DFT results

compound	symmetry	system	experiment	functional	remark	result
VFe	P4/mmm	-	VFe (CuZn type, Pm-3m): saturation moment per atom = 0.49 μB (0 K, ordered state)	v2-sregTM	doubtful	magnetic moment per atom 0.43 μ_B/atom
Cd6S2SeTe3	Cm	-	-	PET-OMAD-S+D3(BJ) (machine-learned potential)	without LO-TO splitting	ω_max(Γ) 281 1/cm
PbSn2ZnSe4	Pmm2	-	-	SevenNet-0 (machine-learned potential)	without LO-TO splitting	ω_max(Γ) 181 1/cm
orthorhombic IrCr2SbO8	Cmmm	cell parameters taken from IrCr2BiO8	-	DFT-HSE06	doubtful	magnetic moment per atom 0.33 μ_B/atom
triclinic AlAsSSe3	P1	-	-	DFT-r2SCAN	-	cell volume per atom 27.1 A^3/atom
In2AuSb	Amm2	-	-	OFR2	doubtful: it includes the strain energy of another functional's geometry	formation energy per atom -0.11 eV/atom
In3BiTe2	I4/mmm	-	-	DFT-PBEsol	-	formation energy per atom -0.19 eV/atom
monoclinic NbMo	C2/m	-	Nb0.5Mo0.5 (alloy, bcc, Im-3m): Debye temperature = 380 K (calorimetric)	HSEsol	-	ΘD (elastic) 380.7 K
cubic Sb2Ir2O7	Fd-3m	-	-	WC	-	D(E) averaged from about 0.4 eV below to about 0.4 eV above EF 0.341 states/eV per atom
TaTiPtSe6	Cm	at 0.5 GPa	-	r²SCAN+rVV10	-	cell volume per atom 22.2 A^3/atom
cubic MgZr3As	Pm-3m	-	-	MS1	-	formation energy per atom -0.10 eV/atom
tetragonal MnCo3Ga4	P4/mmm	-	-	PET-OMat-S (machine-learned potential)	-	cell volume per atom 12.3 A^3/atom
trigonal V2PdAuS4	P-31m	-	-	DFT-r2SCAN	-	formation energy per atom -0.83 eV/atom
rhombohedral IrCo2CuGa4	R-3m	-	-	DFT-r2SCAN	doubtful: a missing or small moment may come from starting with too little spin, or none	formation energy per atom -0.17 eV/atom
hexagonal Mn4CuC2As	P-6m2	cell parameters taken from Mn4AuC2As	-	PET-OMat-S (machine-learned potential)	-	elastic stiffness constant C44 30.41 GPa; Voigt-Reuss-Hill Poisson ratio ν_VRH 0.346; longitudinal sound velocity vl (polycrystalline) 5.180 km/s; aggregate shear-wave velocity VS 2.515 km/s; ΘD (elastic) 370.2 K
Ba3Au2P4	C2/m	-	-	optPBE-vdW	-	calculated bandgap energy 0.00 eV